According to HISS, missing O atom with H added, near the boundary of amorphous Al2O3 on amorphous SiO2 (at a depth of 1.2 Å in amorphous Al2O3 from interface 1) (remark: one site in one model; a metastable level in HSE06; the same calculation in HSE06 missed its lab check) has a transition level above valence band of amorphous Al2O3 (0/-1) of 4.29 eV.